First-principles data

K2OsO3 (P63/m) | DFT (r2SCAN) | average volume per atom 21.4 Å³ per atom
wurtz-stannite Ag2CdSnS4 | r2SCAN+rVV10 | modulus of rigidity (G) 12.8 GPa | Young's modulus 35.8 GPa | Poisson's ratio 0.40 | mass per unit volume 4.94 g cm⁻³ | bulk modulus B 58.4 GPa | universal anisotropy index A^U 0.43 [measured: Ag2CdSnS4 (orthorhombic): density = 4.9521 g/cm³ (X-ray density)]